{"formula": "Pt₂CoSc", "sg": "P4/mmm", "xc": "MACE-MPA-0 (machine-learned potential)", "elastic constant C44 [GPa]": 109.2, "Poisson's ratio (Hill average)": 0.305, "longitudinal speed of sound in a polycrystal [km/s]": 4.716, "transverse speed of sound in a polycrystal [km/s]": 2.498, "elastic Debye temperature [K]": 335.7}